With OFR2, we obtain for Sc₂TaC₂ (C2/c) an average volume per atom of 14.4 Å3/atom.
With OFR2, we obtain for Co2C (Pnnm) (+1.2% uniaxial strain along [100]) a density of states N(E) averaged over approximately EF ± 0.2 eV of 0.973 states/eV per atom, an E_strain of 0.897 meV atom⁻¹ and a longitudinal stress in uniaxial tension (+) or compression (−) of 2.586 GPa.